{"formula": "La5AuSn2", "sg": "Pbam", "case": "(010) surface, 12.8 Å film", "xc": "DFT-r2SCAN", "mean nearest-neighbor separation [Å]": 3.127, "film thickness (nucleus to nucleus) [Å]": 11.69, "min. internuclear distance [Å]": 2.969}
{"formula": "tetragonal VO", "sg": "P4/nmm", "xc": "DFT-HSE06", "average DOS within approximately ±0.2 eV of the Fermi level [states/eV per atom]": 0.457, "⟨v_F⟩ [10⁵ m/s]": 5.650}
{"formula": "monoclinic SnMoSe₄", "sg": "Cm", "case": "V_Sn⁰ defect, simulation box of 36 atoms", "xc": "HSE12s", "average DOS within approximately ±0.4 eV of the Fermi level [states/eV per atom]": 0.379}
{"formula": "orthorhombic TaRuCoPt", "sg": "Pmmm", "xc": "WC", "average DOS within approximately ±0.4 eV of the Fermi level [states/eV per atom]": 0.766}
{"formula": "trigonal Ag₅Pb₂O₆", "sg": "P3̄1m", "case": "N_O defect, 1 out of 12", "xc": "MACE-MPA-0 (machine-learned potential)", "substitutional energy [eV]": 3.30}
{"formula": "NbPt₆Ni₂", "case": "(100)-oriented film, around 11 Å in thickness, indices relative to the ordered structure's axes, outermost Pt exchanged for Pd", "xc": "DFT-PBEsol", "average DOS within approximately ±0.2 eV of the Fermi level [states/eV per atom]": 0.970}
{"formula": "InGa3Al2As6", "sg": "Pm", "case": "neutral As vacancy (site 2 of 6), 48-atom cell, from the pure elements", "xc": "PET-OMAD-S (machine-learned potential)", "E_f [eV]": 3.40}
{"formula": "orthorhombic CoCuC₈N₁₂", "sg": "Cmmm", "xc": "DFT-r2SCAN", "remark": "not the ground state; doubtful", "net magnetization [Bohr magnetons per atom]": 0.10}
{"formula": "K2TiFeO6", "sg": "P4mm", "case": "Nb substituting for Ti, 1 in 4", "xc": "DFT-r2SCAN", "remark": "doubtful", "average DOS within approximately ±0.4 eV of the Fermi level [states/eV per atom]": 0.140, "spin polarization ratio near the Fermi energy [%]": 24.60, "net μ_spin per cell [Bohr magnetons]": 10.1}
{"formula": "tetragonal Ti₃Fe₂Al", "sg": "P4/mmm", "xc": "PET-OMat-S (machine-learned potential)", "softest optical mode frequency at q = 0 (negative if unstable) [cm⁻¹]": 106.2}
{"formula": "tetragonal Sr₂ZrAlO₆", "sg": "I4/mmm", "case": "N_O defect, 1 out of 18", "xc": "vdW-DF-cx", "average DOS within approximately ±0.4 eV of the Fermi level [states/eV per atom]": 0.456}
{"formula": "monoclinic Cu₂SiTe₃", "sg": "Cc", "xc": "MACE-MPA-0 (machine-learned potential)", "cell volume per atom [Å³ per atom]": 26.8}